Calculated properties

α-quartz SiO2(0001) with 9.7 OH per nm², all in geminal Si(OH)2 pairs, etch step (*O)2Si(OH)2 + HF(g) + NH3(g) → (*O)2SiF(OH) + H2O(g) + NH3(g) (HF replacing OH, with NH3 as the proton's relay), 1.44 nm² surface cell by ωB97M-V//r²SCAN+rVV10 with a CCSD(T) cluster correction (remark: not checked against measurements; a proton is already shared or passed in the adsorbed state) → total binding energy of the two co-adsorbed molecules before reaction (negative if bound) -1.06 eV